Calculated properties

DFT-r2SCAN gives the hydrogen–nitrogen complex (H_i–N_i) in monoclinic hafnium(IV) oxide (No. 14) (net spin 1 μB at charge +1 and 0 μB at charge 0, in a metastable form at charge +1) (remark: one charge is never the lowest (negative U); from an extrapolated curve; such values missed their lab check) a ΔE_rel at q = +1, initial geometry q = 0 of 1.07 eV and a Huang–Rhys factor for lattice relaxation after the charge-state change 0 → +1, evaluated in charge state +1 of 38.